First-principles data

Si, Ge–vacancy pair (V_Si–Ge_Si), charge +1, spin 1/2, about Cs symmetry, nucleus: Si with 3 Si at 2.34 to 2.37 Å and 1 Ge at 2.40 Å, 5.99 Å from the atom with the most spin / PBEsol on HSE06 geometries (remark: sensitive to the k-mesh; the isotropic part lacks core polarization) / isotropic ²⁹Si hyperfine coupling a -14.2 MHz / axial ²⁹Si hyperfine coupling b (A∥ = a + 2b) -4.88 MHz